{"compound": "a-InZnO (In:Zn = 1:1)", "system": "O atom (bonded to 3 In and 1 Zn; 2.79 Å from the defect) at an O vacancy holding one H (charge +1; as H on metal; the missing O was bonded to 3 In; nearest metals In at 1.9 Å, In at 2.3 Å, In at 2.6 Å, Zn at 3.3 Å and Zn at 3.3 Å)", "method": "LAK on r²SCAN geometries", "remark": "such values missed their lab check; a learned potential made the glass; includes a lasting rearrangement of the glass", "¹⁷O QCC (C_Q) [MHz]": -1.71}
{"compound": "amorphous In-Zn oxide (In:Zn = 1:2)", "system": "O atom (bonded to 1 In and 3 Zn; 3.31 Å from the defect) at an O vacancy holding one H (charge +1; as H on metal; the missing O was bonded to 4 Zn; nearest metals Zn at 1.8 Å, Zn at 1.8 Å, Zn at 2.0 Å, Zn at 2.4 Å and Zn at 3.1 Å)", "method": "HSE06 on r²SCAN geometries", "remark": "such values missed their lab check; a learned potential made the glass", "¹⁷O QCC (C_Q) [MHz]": -1.37}
{"compound": "amorphous In-Zn oxide (In:Zn = 5:1)", "system": "O atom (bonded to 3 In; to 4 In without the defect; 2.78 Å from the defect) at an O vacancy holding two H (charge 0; as two H on metals; the missing O was bonded to 2 In and 1 Zn; nearest metals Zn at 2.0 Å, In at 2.2 Å, In at 2.5 Å, Zn at 2.7 Å and In at 3.5 Å)", "method": "HSE06 on r²SCAN geometries", "remark": "such values missed their lab check; a learned potential made the glass; includes a lasting rearrangement of the glass", "¹⁷O QCC (C_Q) [MHz]": 3.70}
{"compound": "a-InGaO (In:Ga = 1:5)", "system": "O atom (bonded to 3 Ga; 3.11 Å from the defect) at an O vacancy (charge 0; the missing O was bonded to 3 Ga; nearest metals Ga at 1.4 Å, Ga at 1.7 Å, Ga at 2.8 Å, Ga at 3.1 Å and Ga at 3.3 Å)", "method": "DFT-r2SCAN", "remark": "such values missed their lab check; a learned potential made the glass; includes a lasting rearrangement of the glass", "¹⁷O QCC (C_Q) [MHz]": 5.63, "quadrupolar asymmetry parameter ηQ": 0.41}
{"compound": "amorphous multicomponent oxide with In, Ga and Zn cations in a mole ratio of 1:2:1", "system": "O atom (bonded to 3 Ga; 3.58 Å from the defect) at an O vacancy (charge +2; the missing O was bonded to 1 In, 1 Ga and 1 Zn; nearest metals Zn at 2.5 Å, In at 2.8 Å, Ga at 2.9 Å, Ga at 3.2 Å and Zn at 3.3 Å)", "method": "LAK on r²SCAN geometries", "remark": "such values missed their lab check; a learned potential made the glass", "¹⁷O QCC (C_Q) [MHz]": 4.80}
{"compound": "amorphous In-Zn oxide (In:Zn = 2:1)", "system": "O atom (bonded to 2 In and 2 Zn; 3.96 Å from the defect) at an O vacancy (charge +2; the missing O was bonded to 3 In and 1 Zn; nearest metals In at 2.3 Å, Zn at 2.4 Å, In at 2.7 Å, In at 2.8 Å and In at 3.0 Å)", "method": "HSE06 on r²SCAN geometries", "remark": "such values missed their lab check; a learned potential made the glass; includes a lasting rearrangement of the glass", "¹⁷O QCC (C_Q) [MHz]": -4.21}
{"compound": "amorphous multicomponent oxide with In, Ga and Zn cations in a mole ratio of 3:1:2", "system": "O atom (bonded to 1 Ga and 3 Zn; 3.12 Å from the defect) at an O vacancy with one H 2.8 Å away (charge -1; as H on metal; the missing O was bonded to 1 In, 1 Ga and 2 Zn; the metals nearest to the vacant site are Ga at 1.5 Å, In at 1.8 Å, Zn at 2.7 Å, Zn at 2.9 Å and Zn at 3.0 Å)", "method": "LAK on r²SCAN geometries", "remark": "such values missed their lab check; a learned potential made the glass; it may ionize in a larger cell; metals trap two of the electrons, and in HSE06 such forms are almost never as stable as charge +1", "¹⁷O QCC (C_Q) [MHz]": -2.93}
{"compound": "a-InGaO (In:Ga = 2:1)", "system": "O atom (bonded to 3 In and 1 Ga at 1.93 to 2.27 Å), non-defective cell, melt-quench realization 8", "method": "HSE06 on r²SCAN geometries", "remark": "such values missed their lab check; a learned potential made the glass", "¹⁷O QCC (C_Q) [MHz]": -2.37}
{"compound": "amorphous multicomponent oxide with In, Ga and Zn cations in a mole ratio of 2:3:1", "system": "O atom (bonded to 3 In; 3.32 Å from the defect) at interstitial H (charge -1; as H on metal; nearest metals In at 1.9 Å, In at 1.9 Å, In at 2.8 Å, Ga at 3.0 Å and Ga at 3.1 Å)", "method": "DFT-r2SCAN", "remark": "such values missed their lab check; a learned potential made the glass; usually not the lowest form at this charge; includes a lasting rearrangement of the glass", "¹⁷O QCC (C_Q) [MHz]": 5.00, "quadrupolar asymmetry parameter ηQ": 0.41}
{"compound": "amorphous multicomponent oxide with In, Ga and Zn cations in a mole ratio of 3:1:1", "system": "O atom (of a hydroxyl; neighbours Ga at 1.96 Å (which has 6 O), In at 2.14 Å (5 O); H at 0.981 Å; 0.98 Å from the defect) at an O vacancy holding two H (charge +2; as one H on metal and a hydroxyl; the missing O was bonded to 2 In and 1 Ga; nearest metals Ga at 1.7 Å, In at 2.3 Å, In at 2.9 Å, In at 3.3 Å and Zn at 3.4 Å)", "method": "DFT-r2SCAN", "remark": "such values missed their lab check; a learned potential made the glass; includes a lasting rearrangement of the glass", "¹⁷O QCC (C_Q) [MHz]": 6.42, "quadrupolar asymmetry parameter ηQ": 0.68}
{"compound": "amorphous multicomponent oxide with In, Ga and Zn cations in a mole ratio of 3:2:1", "system": "O atom (of a hydroxyl; neighbours Ga at 1.98 Å (which has 4 O), In at 2.17 Å (6 O); H at 0.978 Å; 0.98 Å from the defect) at interstitial H (charge -1; as a hydroxyl; nearest metals Ga at 2.4 Å, In at 2.5 Å, In at 2.8 Å, In at 3.0 Å and In at 3.6 Å)", "method": "LAK on r²SCAN geometries", "remark": "such values missed their lab check; a learned potential made the glass; it may ionize in a larger cell; metals trap two of the electrons, and in HSE06 such forms are almost never as stable as charge +1; the sign means little, as η is near 1", "¹⁷O QCC (C_Q) [MHz]": 6.00, "quadrupolar asymmetry parameter ηQ": 0.98}
{"compound": "a-InZnO (In:Zn = 1:3)", "system": "O atom (bonded to 1 In and 3 Zn at 1.96 to 2.16 Å), non-defective cell, melt-quench realization 6", "method": "DFT-r2SCAN", "remark": "such values missed their lab check; a learned potential made the glass", "¹⁷O QCC (C_Q) [MHz]": 2.86, "quadrupolar asymmetry parameter ηQ": 0.45}
{"compound": "In₂O₃ (amorphous)", "system": "O atom (bonded to 3 In; 3.07 Å from the defect) at an O vacancy with one H 2.6 Å away (charge -1; as H on metal; the missing O was bonded to 4 In; the metals nearest to the vacant site are In at 1.8 Å, In at 2.1 Å, In at 2.3 Å, In at 3.0 Å and In at 3.9 Å)", "method": "DFT-r2SCAN", "remark": "such values missed their lab check; a learned potential made the glass; it may ionize in a larger cell; metals trap two of the electrons, and in HSE06 such forms are almost never as stable as charge +1", "¹⁷O QCC (C_Q) [MHz]": 5.16, "quadrupolar asymmetry parameter ηQ": 0.33}
{"compound": "amorphous In-Ga oxide (In:Ga = 1:2)", "system": "O atom (bonded to 3 In and 1 Ga; 3.77 Å from the defect) at interstitial H (charge +1; as a hydroxyl; nearest metals Ga at 2.5 Å, Ga at 2.6 Å, Ga at 2.8 Å, Ga at 2.9 Å and In at 3.1 Å)", "method": "DFT-r2SCAN", "remark": "such values missed their lab check; a learned potential made the glass; includes a lasting rearrangement of the glass", "¹⁷O QCC (C_Q) [MHz]": -1.37, "quadrupolar asymmetry parameter ηQ": 0.48}
{"compound": "amorphous In-Ga-Zn oxide (In:Ga:Zn = 1:4:1)", "system": "O atom (bonded to 1 In and 2 Ga at 1.81 to 2.20 Å), defect-free, quenched sample 4", "method": "DFT-r2SCAN", "remark": "such values missed their lab check; a learned potential made the glass; the sign means little, as η is near 1", "¹⁷O QCC (C_Q) [MHz]": -4.79, "quadrupolar asymmetry parameter ηQ": 0.97}
{"compound": "amorphous multicomponent oxide with In, Ga and Zn cations in a mole ratio of 5:1:3", "system": "O atom (bonded to 3 In and 1 Zn; to 3 In without the defect; 2.96 Å from the defect) at an O vacancy holding one H (charge -1; as H on metal; the missing O was bonded to 2 In and 2 Zn; nearest metals In at 1.7 Å, In at 2.0 Å, Zn at 2.3 Å, Zn at 2.9 Å and Ga at 3.6 Å)", "method": "HSE06 on r²SCAN geometries", "remark": "such values missed their lab check; a learned potential made the glass; it may ionize in a larger cell; metals trap two of the electrons, and in HSE06 such forms are almost never as stable as charge +1", "¹⁷O QCC (C_Q) [MHz]": 3.18}